Simulation summary

| crystal | functional | ΔE_f [eV/atom] |
|---|---|---|
| Er3Al5O12 garnet | RPBE | -3.1 |